Q: What does r2SCAN meta-GGA give for Na₄CrPtF₁₂ in R-3m?
A: The total magnetic moment per atom is 0.11 μB per atom.

Task: estimate the DFT (PBEsol) result for manganese nickel nitride in P4/mmm (-0.5% uniaxial deformation along [110]).
Answer: lattice constant a 3.686 Å, lattice constant c 3.732 Å, calculated density 7.777 g cm⁻³, average distance from each atom to its closest neighbor 1.999 Å, shortest bond length from N to its first coordination sphere 1.843 Å and distance from N to its farthest first-shell neighbor 1.866 Å

Q: What does DFT (PBEsol) give for ScHfCu₂ in P4/mmm (+0.5% uniaxial deformation along [100])?
A: The lowest zone-center optical phonon frequency (negative if imaginary) is 108.2 cm⁻¹.

Task: estimate the PBE+D3(BJ) result for AlB2P3 in P-6m2 (remark: doubtful).
Answer: lattice constant c 20.49 Å

Q: What does DFT (PBEsol) give for tungsten trioxide in Pm-3m (remark: doubtful)?
A: The electron band mass is 0.23 m_0.
In the lab, WO3 (P21/c) shows an electron mass of 0.9 m_e (298 K, approximate value).

Task: estimate the DFT (PBE) result for Mg2Cd2SiGeO8 in Imm2.
Answer: calculated minimum direct band gap 1.819 eV

Q: What does EAM (force field) give for Co2AlPb2 in P-3m1 (-1% biaxial strain in the (0001) plane)?
A: The E_strained − E_unstrained is 0.990 meV/atom and the average of the two in-plane principal stresses (tension taken as positive) is -0.740 GPa.

Task: estimate the PBE+D3(BJ) result for TiReS₄ in P-6m2.
Answer: mean atomic volume 17.6 A^3/atom

Q: What does PW91 give for HfZrNb₂O₈ in Pmm2 ((001)-plane biaxial strain: +0.5%)?
A: The calculated bandgap is 0.00 eV.

Task: estimate the DFT (PBEsol) result for CdHgZn₂Te₄ in R3m (remark: doubtful: the gap is so narrow that the bands may be inverted).
Answer: directionally averaged hole effective mass (harmonic mean) 0.072 m_0

Q: What does PET-OMat-S (machine-learned potential) give for CuZr in Pm-3m (+1.5% biaxial strain in the (111) plane)?
A: The E_strained − E_unstrained is 4.154 meV/atom and the average of the two in-plane principal stresses (tension taken as positive) is 2.562 GPa.

Task: estimate the DFT-LDA result for CuAu-ordered InGaSb₂ (remark: without LO-TO splitting).
Answer: highest-frequency Γ mode without LO–TO splitting 208 cm⁻¹

Q: What does AM05 give for Ru₂Cu₅Al₅ in R3 ((0001)-plane biaxial strain: -2%)?
A: The electronic density of states near the Fermi level (within about 0.4 eV) is 0.430 states/eV per atom.

Q: What does DFT (PBEsol) give for Zn₃SSeTe in P3m1 ((0001)-plane biaxial strain: -1.5%)?
A: The E_strained − E_unstrained is 4.405 meV/atom and the average of the two in-plane principal stresses (tension taken as positive) is -1.932 GPa.

Q: What does DFT (PBE) give for Ag3CuCl2Br2 in R-3m (at 4 GPa)?
A: The calculated minimum direct band gap is 0.156 eV.

Q: What does HSE06 hybrid DFT give for Cu2ZnGeTe4 in I-4 (+1.6% biaxial strain in the (001) plane, other dimensions held)?
A: The calculated minimum direct band gap is 0.571 eV.

Q: What does DFT-LDA give for RuFeTe4 in P2/m (remark: doubtful)?
A: The arithmetic mean of the Voigt and Reuss shear moduli is 80.30 GPa, the Hill-averaged Young's modulus is 197.8 GPa, the polycrystalline Poisson's ratio ν (Hill average) is 0.231, the longitudinal acoustic velocity (polycrystalline average) is 5.116 km/s, the shear sound speed (polycrystalline) is 3.025 km/s and the Debye temperature ΘD from the average sound velocity is 361.3 K.

Task: estimate the PBEsol+D3 result for α-silicon nitride (remark: doubtful: it includes the strain energy of another functional's geometry).
Answer: formation energy per atom -1.41 eV/atom
In experiments on it, the formation enthalpy is -850.9 kJ/mol, or -1.26 eV/atom (α).

Q: What does DFT (PBEsol) give for Hf₄ZrN₅ in I4/m ((001)-plane biaxial strain: +0.8%)?
A: The calculated bandgap is 0.00 eV.

Task: estimate the DFT (PBEsol) result for PdPtGe in Amm2 ([010]–[001] shear strain: +3.6%).
Answer: electronic density of states near the Fermi level (within about 0.2 eV) 0.235 states/eV per atom, E_strained − E_unstrained 2.133 meV/atom and shear stress σs 1.339 GPa

Q: What does BLYP give for indium oxide in Pbcn ([010]–[100] shear strain: +4.5%) (remark: doubtful)?
A: The directionally averaged hole effective mass (harmonic mean) is 2.471 m_0.

Task: estimate the PET-MAD-S 1.6 (machine-learned potential) result for an isolated sheet of germanium diselenide (under an in-plane biaxial strain of +1.6%).
Answer: lowest zone-center optical phonon frequency (negative if imaginary) 82.43 cm⁻¹

Q: What does DFT (PBEsol) give for iron palladium in R-3m?
A: The electronic density of states near the Fermi level (within about 0.2 eV) is 0.849 states/eV per atom, the average Fermi velocity is 3.847 10⁵ m/s, the electron spin polarization in an energy window around EF is -67.20 % and the largest atomic spin magnetic moment is 2.848 μ_B.
In the lab, FePd (P4/mmm) shows an ordered moment of 2.9 μB (for Fe, neutron diffraction).

Task: estimate the mBJ result for Ba₂PbSn₃O₉ in P4/mmm (at a pressure of 5 GPa).
Answer: calculated minimum direct band gap 3.642 eV

Task: estimate the SevenNet-l3i5 (machine-learned potential) result for CaHfO2F2 in R3m.
Answer: formation energy per atom -3.60 eV/atom

Task: estimate the r2SCAN meta-GGA result for rock-salt lithium chloride in Fm-3m ((001)-plane biaxial strain: +1%).
Answer: E_strained − E_unstrained 0.666 meV/atom and average of the two in-plane principal stresses (tension taken as positive) 0.624 GPa

Q: What does r2SCAN meta-GGA give for HfTiN₂ in P4/mmm (-1.6% uniaxial deformation along [110])?
A: The mean atomic volume is 10.5 A^3/atom.

Task: estimate the DFT (PBE) result for Ti4CN3 in Cmmm (-1% biaxial strain in the (100) plane).
Answer: electronic density of states near the Fermi level (within about 0.2 eV) 0.360 states/eV per atom, E_strained − E_unstrained 3.738 meV/atom and average of the two in-plane principal stresses (tension taken as positive) -6.131 GPa

Task: estimate the DFT (PBEsol) result for cubic titanium monoboride in Fm-3m (in the TiC lattice).
Answer: electronic density of states near the Fermi level (within about 0.2 eV) 0.517 states/eV per atom, average Fermi velocity 6.327 10⁵ m/s, arithmetic mean of the Voigt and Reuss shear moduli 113.2 GPa, Hill-averaged Young's modulus 301.5 GPa, C11 697.5 GPa and C12 98.90 GPa
Measurements on unstrained TiB (Pnma) find a Young's modulus of 371 GPa.

Task: estimate the MACE-MPA-0 (machine-learned potential) result for CoZn in P-6m2.
Answer: formation energy per atom 0.03 eV/atom

Q: What does DFT (PBEsol) give for Pb₃ZrSn₂O₉ in P4mm?
A: The mean atomic volume is 13.9 A^3/atom.

Q: What does PBE+D3(BJ) give for Pb2ZnI6 in P3m1 (on the lattice of Pb2CdI6)?
A: The average distance from each atom to its closest neighbor is 3.138 Å and the average distance from the Zn site to its 6 nearest neighbors is 2.964 Å.